DFT results

Calculations on AgInSnSe4 in I-4 with r2SCAN+rVV10 and r2SCAN yield a mean energy of the longitudinal polar phonons of 21 meV. With DFT (r2SCAN), we obtain for BaEr$_2$S$_4$ in Pnma, no. 62 a mean energy of the longitudinal polar phonons of 36 meV. Calculations on Tl2Au4S3 in Pmmn (at 300 K) with DFT (r2SCAN) yield a κ-weighted median phonon group velocity for transport along the least conductive direction of 0.69 km s⁻¹ and a median lifetime of the phonons responsible for heat conduction along the hardest heat-flow direction of 8.6 ps. Calculations on IrSbS in Pca2$_1$, no. 29 with DFT (r2SCAN) (remark: without LO-TO splitting) yield an ω$_{max}$(Γ) of 365 cm^-1.